At the r2SCAN with semicore states level, a Ga atom (bonded to 4 O at 1.84 to 1.87 Å) in amorphous Ga-Zn-O with Ga:Zn = 1:2 (defect-free, quenched sample 1) (remark: such values missed their lab check; a learned potential made the glass) shows a gallium-71 quadrupolar coupling C_Q of 9.6 MHz.

According to LAK on r2SCAN geometries, an O atom (bonded to 2 In and 1 Zn; 3.63 Å from the defect) at an O vacancy holding two H (charge +2; as one H on metal and a hydroxyl; the missing O was bonded to 1 In and 3 Zn; nearest metals Zn at 1.9 Å, In at 1.9 Å, Zn at 2.0 Å, Zn at 3.1 Å and Zn at 3.2 Å) in low-density amorphous InGaZnO₄ (4.75 g/cm³) (remark: such values missed their lab check; a learned potential made the glass; the sign means little, as η is near 1) has a ¹⁷O quadrupolar coupling constant C_Q of -3.23 MHz.